## Pt3Si2 (space group R-3m), on the lattice of Co3Si2
DFT-PBEsol results
D(E) averaged from about 0.2 eV below to about 0.2 eV above EF: 0.337 states/eV per atom

## La4Pd2Zn2BC (space group I4/mmm)
PBEsol+SOC results
D(E) averaged from about 0.2 eV below to about 0.2 eV above EF: 0.663 states/eV per atom

## In2Al2N3P (space group Pmm2)
DFT (LDA) results
D(E) averaged from about 0.2 eV below to about 0.2 eV above EF: 0.079 states/eV per atom

## NbRuRhCu (space group Pmmm), same cell size and shape as NbRuNiCu
HSEsol results
D(E) averaged from about 0.2 eV below to about 0.2 eV above EF: 0.639 states/eV per atom
average vF: 3.756 10⁵ m/s